According to GGA-PBE, the neutral gallium self-interstitial in GaAl3N4 (P3m1) (32-site supercell, all Δμ = 0 relative to the elemental phases) (remark: doubtful: it includes the strain energy of another functional's geometry) has a formation enthalpy of 9.9 eV. At the GGA-PBE level, a neutral vacancy on the tungsten sublattice (next to 2 Ge and 8 Si) in W3Ge2Si4 (Fmm2) (27-site supercell, all Δμ = 0 relative to the elemental phases) (remark: doubtful: it includes the strain energy of another functional's geometry) shows a formation enthalpy of 2.6 eV. According to r²SCAN+D3(BJ), a neutral vacancy on the aluminum sublattice in Sc3AlN4 (C2/m) (32-site supercell, all Δμ = 0 relative to the elemental phases) (remark: doubtful: it includes the strain energy of another functional's geometry) has a formation enthalpy of 8.3 eV. At the PET-OMat-S (machine-learned potential) level, a neutral vacancy on the sodium sublattice (11-fold site) in Na3CuO2 (Ibam) (24-site supercell, all Δμ = 0 relative to the elemental phases) shows a formation enthalpy of 1.3 eV. At the GGA-PBEsol level, a neutral vacancy on the oxygen sublattice (site 6 of 8) in CaCdBi4O12 (Pm) (36-site supercell, all Δμ = 0 relative to the elemental phases) shows a formation enthalpy of 1.0 eV. According to DFT-LDA, a neutral vacancy on the nitrogen sublattice (site 3 of 4) in α-Ge3N4 (28-atom simulation cell, Ge-rich chemical potentials) (remark: doubtful: it includes the strain energy of another functional's geometry) has a formation enthalpy of 2.4 eV. According to PET-OMat-S+D3(BJ) (machine-learned potential), a neutral S vacancy (site 2 of 2) in Mo2S2SeTe (P3m1) (24-atom cell, from the pure elements) has a formation enthalpy of 3.5 eV. According to GGA-PBE, a neutral vacancy on the gallium sublattice in GaAlO3 (R32) (40-site supercell, all Δμ = 0 relative to the elemental phases) has a formation enthalpy of 8.4 eV. According to GGA-PBEsol, a neutral Ag interstitial in CuAg7O4 (R-3m) (24-atom cell, from the pure elements) has a formation enthalpy of 1.1 eV. At the GGA-PBEsol level, the neutral carbon self-interstitial in TaHf5CN5 (P3m1) (36-site supercell, all Δμ = 0 relative to the elemental phases) (remark: doubtful) shows a formation enthalpy of 3.9 eV. According to GGA-PBE, a neutral vacancy on the calcium sublattice (site 2 of 2) in Ca3LaSi8 (P-4m2) (24-site supercell, all Δμ = 0 relative to the elemental phases) has a formation enthalpy of 2.9 eV. At the AM05 level, a neutral Al-on-Ga antisite (site 4 of 4) in Ga3AlSb4 (Cm) (32-atom cell, from the pure elements) (remark: doubtful: it includes the strain energy of another functional's geometry) shows a formation enthalpy of 0.1 eV.